formula  space group  case  functional  result
LuYSi2O7  C2/c  -  SevenNet-l3i5 (machine-learned potential)  incompressibility 146 GPa
ScGa2AlO6  R3  -  SevenNet-l3i5+D3(BJ) (machine-learned potential)  G_H 89.51 GPa; Hill Young's modulus E_H 233.6 GPa; stiffness matrix element C11 354.9 GPa; stiffness matrix element C12 170.1 GPa; stiffness matrix element C13 117.2 GPa; stiffness matrix element C33 297.9 GPa
VSiC2  P3m1  spins ferromagnetic  DFT (r2SCAN)  density of states within about 0.4 eV of the Fermi energy 0.366 states/eV per atom; spin polarization ratio near the Fermi energy 65.28 %; maximum site-projected spin moment 0.900 μB
Ga4AlBN6  Cm  -  MACE-MPA-0 (machine-learned potential)  lowest optical phonon frequency at Γ (imaginary shown as negative) -279.9 cm⁻¹
BaHgPb  C2/m  -  PBE+D3  density of states within about 0.2 eV of the Fermi energy 0.257 states/eV per atom
ordered Ga0.5Al0.5As  P3m1  +2.4% (0001) biaxial strain  DFT (r2SCAN)  average electron effective mass 0.15 mₑ
beta-lithium aluminide  Fd-3m  under an applied pressure of 2.5 GPa  DFT (PBEsol)  density of states within about 0.2 eV of the Fermi energy 0.175 states/eV per atom; Fermi-surface average of v_F 5.500 10⁵ m/s
ZrCrN2  R-3m  -  MACE-MPA-0 (machine-learned potential)  stiffness matrix element C44 117.4 GPa; Poisson's ratio (Voigt–Reuss–Hill average) 0.297; isotropic aggregate V_P 7.242 km/s; shear sound speed (polycrystalline) 3.894 km/s; Debye temperature from elastic constants 594.6 K